First-principles data

Calculations on an ordered monolayer of the aminosilane C16H37NSi (O-H* + R-SiMe2(NMe2) → O-SiMe2R* + HNMe2, R = dodecyl) on 4H-SiC (0001) bearing a single OH on each uppermost Si atom (molecular coverage 2.44 nm⁻², 1 per periodic cell) with rev-vdW-DF2 (remark: on the hexagonally stacked one of this polytype's two terraces) yield a tail gauche bond count of 0 per cell, a mean molecule–substrate bond count of 1 per molecule and a Si–O adsorption bond length (Si of the molecule, O of the surface) of 1.68 Å.
With BEEF-vdW on rev-vdW-DF2 geometries, we obtain for an ordered monolayer of the carboxylic acid C12H22O2 (R-COOH → RCOO* + ½ H2, R = undec-10-enyl) on bare Mo(110) (remark: this kind of calculation missed its lab check; at one density or more, a carboxylate has bent over, and binds through its carbon too) a most stable coverage by energy per molecule (among 3.58, 4.09 and 4.77) of 3.58 molecules/nm².
Calculations on the gas-phase ion-pair formation e⁻ + TeH(NMe2) → TeH⁻ + NMe2⁺ (rearranged) + e⁻ with B2GP-PLYP-D3(BJ)//ωB97X-D3(BJ) (remark: not checked against measurements) yield a thermochemical threshold at 0 K of 5.46 eV.
Calculations on an In atom (neighbours O at 2.09, 2.13, 2.18 and 2.24 Å; H at 1.79 Å; nearest metal Ga at 2.99 Å; 1.79 Å from the defect) at an O vacancy holding two H (charge 0; as two H on metals; the missing O was bonded to 2 In, 1 Ga and 1 Zn; nearest metals In at 2.0 Å, Ga at 2.3 Å, Zn at 2.6 Å, In at 2.6 Å and Zn at 3.5 Å) in InGaZnO4 in a low-density amorphous state at 4.75 g/cm³ with LAK ΔSCF on r2SCAN geometries (remark: not checked against measurements; a learned potential made the glass; includes a lasting rearrangement of the glass) yield an In 3d binding energy relative to the average for indium in the defect-free film of 0.35 eV.
Calculations on the reaction Rh(CH2CHCH2)3* → Rh(CH2CHCH2)2(CH2CHCH)* + H* on Rh(211) precovered with 7.3 CO per nm² (1.78 nm² cell) with rev-vdW-DF2 (remark: this method missed its lab check on clean surfaces' barriers; an adsorbed state may be short-lived; the barrier may be too high, as the path starts above the reactants' lowest state) yield a barrier height from the adsorbed reactant to the transition state of 0.83 eV.
With r2SCAN-D4//ωB97X-D3(BJ), we obtain for the gas-phase reaction HfCp2Cl2 + SiH(OSiH3)3 → HfHCpCl2 + Si(OSiH3)3(cyclo[CHCHCHCHCH]) (second reactant: a molecular model of a hydride; surface modeled: silica) (remark: not checked against measurements) a H(TS) − H(separated reactants) at 298 K on the singlet (S = 0) surface of 149.1 kJ mol⁻¹.
With transition-state theory on r2SCAN+rVV10 with RPBE's prefactor, we obtain for a single Al adatom on Ni(111) under 1.5% of biaxial tension (remark: not checked against measurements; only a scale, as the barrier is under 3 kT) an adatom hop rate per path along the easy diffusion direction at 100 °C of 1.8e+11 s⁻¹, an adatom hop rate per path along the easy diffusion direction at 250 °C of 4.1e+11 s⁻¹ and an adatom hop rate per path along the easy diffusion direction at 400 °C of 6.4e+11 s⁻¹.
Calculations on the reaction Ni(CH2CHCH2)(Cp)* → Ni(Cp)* + CH2CHCH2* on Ni-terminated δ-Ni2Si(100) (axes b < a < c) precovered with 22.9 Ni per nm² (slab cell with a surface area of 1.05 nm²) with optB88-vdW//rev-vdW-DF2 (remark: the same calculation in rev-vdW-DF2 missed its lab check on clean surfaces' barriers; the barrier may be too high, as the path starts above the reactants' lowest state; the program warned about an electronic state; no saddle was found on the path; the clean surface's value is doubtful) yield a change in peak energy of the proposed reaction pathway from the clean surface, both referenced to the gas phase of -0.64 eV.
With RPBE on r2SCAN geometries, we obtain for Zn impurity in Zr (zirconium) [P6_3/mmc, no. 194] (remark: the same calculation in r2SCAN missed its lab check on differences between solutes) an equilibrium activation enthalpy of vacancy-assisted diffusion, with its most stable site as the zero of energy of 2.78 eV.
Calculations on the 11 O atoms (those within 4 Å of the defect) at an O vacancy (charge +2; the missing O was bonded to 2 In and 2 Ga; nearest metals Ga at 2.1 Å, In at 2.3 Å, Ga at 2.4 Å, In at 2.7 Å and Ga at 3.3 Å) in a-In–Ga–Zn–O with cation ratio In:Ga:Zn = 2:3:1 with r2SCAN (remark: not checked against measurements; a learned potential made the glass; without the cell's charged background, about 0.2 eV higher per unit of positive charge) yield an initial-state contribution to the mean oxygen 1s binding-energy shift from the same atoms in the absence of the defect of 0.36 eV.
With r2SCAN+rVV10, we obtain for a shorted MIM capacitor with a wurtzite Al0.67Sc0.33N(0001) dielectric and Mo(110) electrodes (8 cation planes thick, ordered alloy with zigzag chains of the rarer cation, at -2% biaxial strain, bcc Mo strained to fit the film, abrupt single-domain model, at the interface that the polarization points away from) (remark: not checked against measurements; the electrode is strained by up to 6.3%) an interfacial separation (outermost film cations to first electrode plane) of 2.59 Å, an electrode rumpling (first atomic layer) of 0.52 Å, a Bader charge summed over the near half of the electrode, per interface area of 3.88 e/nm², a mean QTAIM charge of the outermost N atoms in the film of -2.01 e and a maximum vertical offset Δz of the film's N from its outermost cations (positive toward the electrode) of 0.90 Å.
Calculations on Hf0.5Zr0.5O2:S in the polar Pca21 orthorhombic phase, 1.56% anion-site substitution (no applied stress, one quasirandom Hf16Zr16O63S supercell, single-domain homogeneous reversal, Pbcm-mediated, O crossing from one side of the cation planes to the other) with r2SCAN+rVV10 (remark: this method missed its lab check; real films switch at far lower fields) yield a forward intrinsic coercive field (maximum-slope estimate from the switching path) of 14.3 MV/cm and an intrinsic switching field from the maximum slope of the energy path, backward of 14.1 MV/cm.
Calculations on the reaction Hf(MeCp)2N* + H* → Hf(MeCp)N* + MeCpH* on Hf/N-terminated HfN(100) (MeCpH: 1-methylcyclopentadiene) with rev-vdW-DF2 (remark: this method puts whole depositions too far uphill; an adsorbate's ring lies on the surface, and has nearly left its metal) yield a reaction energy at infinite separation of the adsorbed species of 0.79 eV.
With PBE0-D3(BJ)/SMD//B3LYP-D4, we obtain for the aqueous cleavage of the Sn-O bond of Sn(CH3)(OH)2-OSn(OH)2CH3 (a cluster model of a tin-oxo resist) by HCl (3 further explicit waters, etchant at 1 mol/L, its parts already together, a path on which the metal first binds the new group) (remark: this method missed its lab check; the vibrations don't confirm a saddle; the metal has fewer neighbors than in many solids, so may react far more easily than its film; the metal may hold too few waters; ωB97M-V's barriers on metals are below measured ones; forms with a further bridge, which can be much lower, were left out) a Gibbs energy of activation at 25 °C taken as the largest increase from the reactants or any preceding minimum of 20.0 kJ mol⁻¹ and a log10 of the per-bond transition state theory rate in s⁻¹ at 25 °C with 1 M preformed etchant complex of 9.3.
With G0W0@ωB97X-D3(BJ)//ωB97X-D3(BJ), we obtain for gaseous TiEtCl2 (name: dichloro(ethyl)titanium) (remark: not checked against measurements) a binding energy of occupied level 1, counted from the highest, with levels of like energy grouped of 8.2 eV, a binding energy of occupied level 2, counted from the highest, with levels of like energy grouped of 9.7 eV, a binding energy of occupied level 3, counted from the highest, with levels of like energy grouped of 9.8 eV, a binding energy of occupied level 4, counted from the highest, with levels of like energy grouped of 11.7 eV, a binding energy of occupied level 5, counted from the highest, with levels of like energy grouped of 11.9 eV and a binding energy of occupied level 6, counted from the highest, with levels of like energy grouped of 12.4 eV.
With binary-encounter-Bethe (BEB) theory on G0W0 levels//ωB97X-D3(BJ), we obtain for gaseous SnMe3(NCO) (name: (isocyanato)trimethyltin) (remark: not checked against measurements) an ionization rate constant Kiz for Maxwellian electrons at Te = 2 eV of 3.3e-16 m³/s, an ionization rate constant Kiz for Maxwellian electrons at Te = 3 eV of 3e-15 m³/s, an ionization rate constant Kiz for Maxwellian electrons at Te = 5 eV of 2.1e-14 m³/s and an ionization rate constant Kiz for Maxwellian electrons at Te = 10 eV of 1.2e-13 m³/s.
With PBEsol on HSE06 geometries, we obtain for Ge on Al's site next to Mg on Al's site in wurtzite AlN [P63mc] (charge +1, spin 1/2, about Cs symmetry, nucleus: Al with 4 N at 1.89 Å, 2.86 Å from the atom with the most spin) a ²⁷Al nuclear quadrupole coupling constant (NQCC) of 1.40 MHz and a N↑ − N↓ in the atom's Voronoi cell of -0.002 electrons.
With r2SCAN-D4/SMD//B3LYP-D4, we obtain for Si-H bond oxidation by aqueous ClO⁻ (SiGe cluster model Si(GeH3)3-H) (+3 explicit H2O, 1 M etchant, 1-step oxidation, alternative to the lowest route found) (remark: this method missed its lab check; only the oxidant's O transfer was searched, and its Cl transfer may be much faster) a Gibbs energy of activation at 25 °C taken as the largest increase from the reactants or any preceding minimum of 49.5 kJ mol⁻¹.
Calculations on an interstitial Fe atom (Fe_i) in monoclinic hafnium oxide (total magnetic moment 4 μB for q = +2 and 3 μB for q = +1) with HSE06 (remark: the host also self-traps holes; such values missed their lab check) yield a PL FWHM (0 K, hole capture, initial charge +1) of 0.51 eV.
With rev-vdW-DF2, we obtain for CH3CH(CH3)OH* on hfac-precovered Ru(0001) (1.3 hfac/nm²) (1.59 nm² cell, hfac: hexafluoroacetylacetonate) (remark: this method missed its lab check on clean surfaces) a binding energy to the surface (negative if bound) of -1.40 eV.
With HSE06 on r2SCAN geometries, we obtain for a Ga atom (bonded to 5 O; 3.65 Å from the defect) at an O vacancy holding one H (charge +1; as H on metal; the missing O was bonded to 3 Ga; nearest metals Ga at 1.8 Å, Ga at 1.9 Å, Ga at 2.8 Å, Ga at 3.5 Å and Ga at 3.7 Å) in amorphous GaZnO_x (Ga/Zn = 2/1) (remark: such values missed their lab check; a learned potential made the glass; includes a lasting rearrangement of the glass; the sign means little, as η is near 1) a ⁷¹Ga C_Q of -17.5 MHz.
Calculations on an As-on-Se substitution (As_Se) in ordered Mg0.125Zn0.875Se [F-43m, no. 216] (ordered alloy, 16e site, 4 Zn neighbours at a mean 2.47 Å) with HSE06 (remark: not checked against measurements) yield an emission linewidth at room temperature for electron capture by the 0 charge state of 0.34 eV.
With optB88-vdW//rev-vdW-DF2, we obtain for adsorbed MoOCl2 on the Si-terminated (110) surface of Mo3Si at a preadsorbed Si coverage of 17.7 atoms nm⁻² (slab cell with a surface area of 1.35 nm²) (remark: the same calculation in rev-vdW-DF2 missed its lab check on clean surfaces; the search may have missed a lower arrangement of the layer) a binding energy to the surface (negative if bound) of -3.41 eV.
Calculations on Cl on O's site next to interstitial O in monoclinic ZrO2 [P21/c] (charge -2, spin 1/2, on the O site with 3 Zr at a mean 2.09 Å, about C1 symmetry, nucleus: Zr with 6 O at 2.11 to 2.28 Å and 1 Cl at 2.48 Å, with the most spin) with DD-PBE0 on HSE06 geometries yield a N↑ − N↓ in the atom's Voronoi cell of 0.411 electrons.